According to MACE-MPA-0 (machine-learned potential), Ga2InB2As5 (space group Imm2) has a lowest zone-center optical phonon frequency (negative if imaginary) of 48.26 cm⁻¹.
According to PBEsol, monoclinic Ru₄Pt₂NiAl₇ (space group C2/m) has a lowest zone-center optical phonon frequency (negative if imaginary) of 115.7 cm⁻¹.
At the MACE-MPA-0 (machine-learned potential) level, orthorhombic Sc₄In₃Ge (space group Pmm2) shows a lowest zone-center optical phonon frequency (negative if imaginary) of 39.27 cm⁻¹.
According to SevenNet-l3i5 (machine-learned potential), rhombohedral Mg₂YPO₆ (space group R3) has a lowest zone-center optical phonon frequency (negative if imaginary) of 162.5 cm⁻¹.
At the PET-OMat-S (machine-learned potential) level, monoclinic Cd₃Pb₂Se₃TeS (space group Cm) shows a lowest zone-center optical phonon frequency (negative if imaginary) of 15.91 cm⁻¹.
According to GAM, TiCoPtZn (space group F-43m) (remark: not the ground state) has a lowest zone-center optical phonon frequency (negative if imaginary) of 171.5 cm⁻¹.
At the PET-OMat-S (machine-learned potential) level, monoclinic Zr₄Ga₂S (space group C2/m) shows a lowest zone-center optical phonon frequency (negative if imaginary) of 104.9 cm⁻¹.
According to SevenNet-l3i5 (machine-learned potential), trigonal NaLiAuF₆ (space group P-31c) has a lowest zone-center optical phonon frequency (negative if imaginary) of 42.37 cm⁻¹.
At the PET-MAD-S 1.6+D3(BJ) (machine-learned potential) level, MgCdHg2Se4 (space group R3m) shows a lowest zone-center optical phonon frequency (negative if imaginary) of 18.74 cm⁻¹.
According to HSE06+D3, tetragonal urea (CH₄N₂O) has a lowest zone-center optical phonon frequency (negative if imaginary) of 49.76 cm⁻¹.
At the PET-OMat-S (machine-learned potential) level, rhombohedral Ti₄Co₃ (space group R-3) shows a lowest zone-center optical phonon frequency (negative if imaginary) of 115.5 cm⁻¹.
At the PBEsol level, rhombohedral BeZn₆Te₇ (space group R3) shows a lowest zone-center optical phonon frequency (negative if imaginary) of 57.45 cm⁻¹.